Calculated properties

According to DFT-r2SCAN, triclinic Mo3S4 in P-1 has a max. atomic moment of 0.33 μ_B, a magnetisation μ_0M of 0.06 T, an absolute value of the spin polarization at E_F of 9 % and a min(E_non-FM) − E_FM of 0.0 meV per magnetic atom.
At the DFT-PBE level, cubic K2ReH6 in Fm-3m shows a max. atomic moment of 1.08 μ_B, a magnetisation μ_0M of 0.00 T and a min(E_non-FM) − E_FM of -1 meV per magnetic atom.